{"formula": "2H-SiGe", "xc": "revPBE", "remark": "doubtful", "average electron effective mass [m_0]": 0.13}
{"formula": "GeO2", "sg": "C2/c", "xc": "GLLB-SC", "average electron effective mass [m_0]": 0.51}
{"formula": "β-germanium nitride", "sg": "P63/m", "case": "+0.8% uniaxial strain parallel to [0001]", "xc": "PBE", "average electron effective mass [m_0]": 0.23}
{"formula": "WMo3S8", "sg": "Pmm2", "xc": "GFN1-xTB (tight binding)", "remark": "doubtful: it relaxed to a cell whose proportions differ from the given one's by over 8%", "average electron effective mass [m_0]": 0.83}
{"formula": "CuGaSiO4", "sg": "Cc", "case": "under biaxial strain of +1% in the (001) plane", "xc": "r²SCAN", "average electron effective mass [m_0]": 1.07}
{"formula": "AlBN2", "sg": "Amm2", "xc": "rev-vdW-DF2", "average electron effective mass [m_0]": 0.44}
{"formula": "KYSn2O6", "sg": "P4/mmm", "xc": "LDA", "average electron effective mass [m_0]": 0.22}
{"formula": "CsKCl2", "sg": "Cmcm", "xc": "PBEsol", "average electron effective mass [m_0]": 0.43}